{"compound": "SiAsSe3", "space_group": "R-3", "system": "p-type conduction", "method": "r²SCAN+SOC", "maximum S²σ/τ at 300 K [×10¹⁰ W/(m K² s)]": 6.4, "maximum S²σ/τ at 600 K [×10¹⁰ W/(m K² s)]": 15, "maximum S²σ/τ at 900 K [×10¹⁰ W/(m K² s)]": 24}
{"compound": "β-SbO2", "space_group": "C2/c", "system": "at 600 K", "method": "r²SCAN", "third- to second-order force ratio F_3/F_2 in percent at classical thermal displacements": 18, "percentage of the inverse lifetime of heat-carrying phonons due to four-phonon collisions": 10, "percentage contribution of tunneling to thermal conductivity": 10}
{"compound": "Na4NpO4(OH)3·2H2O", "space_group": "P-1", "method": "r²SCAN", "largest ω_LO among the polar modes [cm^-1]": 3747}
{"compound": "ZnInAsTe", "space_group": "R3m", "method": "HSE06+SOC", "600 K intrinsic carrier concentration [per cm³]": 2.9e+15, "900 K intrinsic carrier concentration [per cm³]": 8.2e+16}